Compound	Space group	Case	Method	Electron work function [eV]
Sc₃Zr₂Co₂	-	(001) film, ≈15-Å-thick layer, indices in the ordered crystal's lattice basis	rev-vdW-DF2	2.82
V₅S₄ (101) surface	I4/m	11.8-Å-thick slab	PBEsol	3.80
Mg2Rh3Ge2	R-3m	(10-11) surface, 10.9 Å film	WC	3.99
YbAu₂ (110) surface	I4/mmm	10.3-Å-thick slab	SG4	3.40
MgScPd₄Ga₂ (101̄0) surface	R3̄m	3.8-Å-thick slab	PBEsol	3.76
TaNi3	-	(0001) film, about 13 Å thick	HSE12	5.04
VNiGe	P21/m	(001) surface, 20.1 Å film	HSE06	4.13
Ni₅Cu (112̄0) surface	P6̄m2	6.1-Å-thick slab	r²SCAN	4.48
Ir₂O₂F₃	-	(001) film, ≈11-Å-thick layer, indices in the ordered crystal's lattice basis	HSE06	6.36
NbVB (001) surface	I4/mmm	13.0-Å-thick slab	PBEsol	3.76
Mg₃La₃Au₂In (101̄0) surface	P6̄2m	19.6-Å-thick slab	HSE06	2.83
TaBSe	R3̄m	sheet, 1-layer	HSE06+D3(BJ)	4.78